Crystal & Space group & System & Functional & Mean NN distance [Å] & min. Te–1NN distance [Å] & Longest Te bond length in the first coordination shell [Å] \\
\hline
Te$_{2}$Se & R3m, #160 & +2.4% biaxial strain in the (0001) plane, other dimensions held & r2SCAN+D3(BJ) & 2.917 & 2.863 & 3.025 \\